Calculated properties

rubidium potassium sodium arsenide (RbK3Na2As2) (space group P3m1, No. 156), (11-20) slab, 5.3 Å film | PBEsol | ionization energy: 2.3 eV
anticotunnite Li2O(001) surface, 8.7 Å film | rev-vdW-DF2 | ionization energy: 4.1 eV
thortveitite-type Sc2Ge2O7(110) surface (space group C2/m, No. 12), 5.1 Å film | LDA | ionization energy: 7.4 eV
TaSe2H (space group R3m, No. 160), two-dimensional (2D) nanosheet, 1 layer | HSE06+D3 | ionization energy: 6.6 eV
lanthanum tantalum oxide (LaTaO4) (space group I4_1/a, No. 88), (101) slab, 14.6 Å film | HSE06 | ionization energy: 6.2 eV
Ce2N2Se(10-11) surface (space group P-3m1, No. 164), 9.1 Å film | PBEsol | ionization energy: 2.7 eV
Al6AsSb5(100) surface (space group C2, No. 5), 12.9 Å film | PBEsol | ionization energy: 4.9 eV
Hf4VS8Se2 (space group Cm), sheet, 1 layer | r2SCAN+D3(BJ) (remark: doubtful: the reference from which the result counts may be unsound) | ionization energy: 6.3 eV